Within r²SCAN, Zr₁₀NiSnSb₄ (C2) is found to have a lattice constant a of 12.46 Å, a lattice constant b of 11.15 Å and a lattice constant c of 5.550 Å. Ag₄Al₇ (P1) was studied in HSE, where its density of states within about 0.4 eV of the Fermi level equals 0.264 states/eV per atom. Hf₃Zr₂CN₄ (I4/mmm) was studied in r²SCAN, where its density of states within about 0.2 eV of the Fermi level equals 0.267 states/eV per atom. The (100) surface of tetragonal barium yttrium tantalate (slab thickness = 5.9 Å) was studied in GGA-PBEsol, where its electron affinity equals 1.4 eV. A neutral Y self-interstitial (Yᵢ) in CaYZn₄ (Immm) (24 atoms/cell) was studied in GAM, where its density of states within about 0.4 eV of the Fermi level equals 0.653 states/eV per atom. Si at the P position (Si_P) in Ga₆N₃P₂As (C222) (1-in-4 replacement) was studied in r2SCAN+D4 (remark: doubtful: it includes the strain energy of another functional's geometry), where its substitution energy equals 2.4 eV. The (101̄0) surface of InTeS₂ (R3̄m) (slab thickness = 5.4 Å) was studied in PET-OMAD-S (machine-learned potential), where its surface energy equals 0.4 J/m². Within r²SCAN, SrS3 (Aea2) is found to have a volume of 25 Å³ per atom. Ca₃Pt₄Si₂ (C2/m) was studied in GGA-PBEsol, where its elastic Debye temperature equals 229.9 K. Within MS-PBEl, a neutral Rh-on-Ge antisite in Sr2RuRhGe2 (P-4m2) (24-atom cell) is found to have a density of states within about 0.4 eV of the Fermi level of 0.517 states/eV per atom. Sb at the S position (Sb_S) (next to 3 Zr) in ZrSnS₂Se₂ (P3m1) (1-in-8 replacement) was studied in PET-OMAD-S+D3(BJ) (machine-learned potential), where its substitution energy equals 2.7 eV. Within r2SCAN+D3(BJ), the (101̄0) surface of K₅LiSb₂ (R3̄m) (slab thickness = 5.1 Å) is found to have an electron affinity of 1.5 eV.